Simulation summary

WC gives InNbCS [R3m] a calculated minimum direct band gap of 0.712 eV.
DFT (PBE) predicts that a 2D slab of TiSnS₃Se (+1% biaxial strain in its plane) has a D(E) averaged from about 0.2 eV below to about 0.2 eV above EF of 0.188 states/eV per atom, an energy relative to the unstrained structure of 1.451 meV/atom and an average in-plane stress (tensile positive) of 0.637 N/m.
r2SCAN meta-GGA gives cubic perovskite SrNbO₃ (-1.5% uniaxial strain along [110]) (remark: doubtful) a D(E) averaged from about 0.2 eV below to about 0.2 eV above EF of 0.242 states/eV per atom.
DFT (PBE) predicts that VMn₂Al₄ [Cmmm] has an average volume per atom of 14.4 Å3/atom.